{"compound": "AlV4C2P", "space_group": "P-6m2, No. 187", "method": "PBEsol", "ΔEf [eV/atom]": -0.70}
{"compound": "RuTi3", "space_group": "Pm-3n, No. 223", "method": "PET-OMAD-S (machine-learned potential)", "ΔEf [eV/atom]": -0.30}
{"compound": "Zn2AuHf", "space_group": "F-43m, No. 216", "method": "TM", "ΔEf [eV/atom]": -0.28}
{"compound": "Al2CaSe4", "space_group": "Cccm, No. 66", "method": "TPSS", "remark": "doubtful: it includes the strain energy of another functional's geometry", "ΔEf [eV/atom]": -1.28}